Crystal	Space group	System	Method	Result
MgScB₄	Pmmm	neutral magnesium vacancy, 24-atom cell	PBEsol	average outward relaxation of the first-neighbor shell around the defect 0.006 Å; maximum host-atom displacement Δr_max 0.054 Å
Na2Li4InSb	R-3m	(10-10) surface, 4.2 Å film	PBE	density of electronic states g(E) within roughly 0.2 eV on either side of the Fermi level 0.272 states/eV per atom